DFT results

With revTPSS, we obtain for Na<sub>2</sub>SO<sub>4</sub> (Cmcm) (remark: doubtful: it includes the strain energy of another functional's geometry) a formation energy of -1.79 eV per atom. Experimentally, it has a formation enthalpy of -330.9 kcal/mol (III, 298 K).

With rev-vdW-DF2, we obtain for AlBN<sub>2</sub> (P-6m2) a formation energy of -0.50 eV per atom.

With r²SCAN, we obtain for PtPd<sub>5</sub>Lu<sub>2</sub>Si (Cm) a formation energy of -0.97 eV per atom.

Calculations on Au<sub>2</sub>MgGeSe<sub>4</sub> (I-42m) with r²SCAN yield a formation energy of -0.39 eV per atom.